First-principles data

We ran r²SCAN molecular dynamics on the recoil ejection of SiH from the surface of initially bare Si(111), with adatoms and rest atoms (2×2), then modified (added H: 1.3 per nm²) (recoil: 9.114 eV to whole SiH, direction: outward normal, Si-Si bonds to surface: 3, depth of group's Si below highest atom: 1.49 Å, cell: 1.54 nm², temperature: 0 K, one trajectory) and found that its SiH restoring force (t = 96.69 fs) is 0.29 eV/Å. We ran r²SCAN molecular dynamics on the recoil ejection of SiH from the surface of Si₀.₅Ge₀.₅(100)-(2×1) with one H on each dimer atom, then O added at 3.3 per nm² (SiH launched outward along the surface normal with 15.58 eV, all its atoms moving at one velocity, 1 Si-Ge and 2 Si-O surface bonds, Si 1.36 Å below the highest atom, 1.22 nm² cell at 0 K, single run) and found that its SiH restoring force (t = 5.35 fs) is 6.78 eV/Å, its SiH restoring force (t = 11.46 fs) is 7.53 eV/Å, its SiH restoring force (t = 17.97 fs) is 5.52 eV/Å, its SiH restoring force (t = 26.84 fs) is 3.63 eV/Å, its SiH restoring force (t = 37.93 fs) is 2.01 eV/Å and its SiH restoring force (t = 49.78 fs) is 1.66 eV/Å.